Simulation summary

crystal, case, theory, WBI(Mo–Cl), lowest Mo–oxo Wiberg bond index, highest WBI among the Mo–oxo bonds, WBI of the Mo–O(hydroxide) bond, lowest Wiberg index between molybdenum and an aqua ligand, max. WBI(Mo–OH2)
[MoO2Cl(OH)(H2O)2](aq), "distorted octahedral structure, 2S + 1 = 1", ωB97M-V/SMD//B3LYP-D4 with no outer waters, 0.58, 1.76, 1.79, 0.78, 0.17, 0.19